DFT results

1. Au1 Cu1 Sn2 (P$\bar{3}$m1), (10$\bar{1}$0) facet, 14.9 Å film: PBE vacuum work function 4.2 eV
2. Co1 Cu2 (I4/mmm), (100) facet, 6.1 Å film: PBEsol vacuum work function 4.6 eV
3. HfZrNbN3 (I4mm), (110) surface, 8.9 Å film: PBEsol vacuum work function 2.6 eV
4. NiSi2 (Fm-3m), (110) surface, 5.8 Å film: PBEsol vacuum work function 5.0 eV [experiment: NiSi2 (Fm-3m): work function 5.03 eV]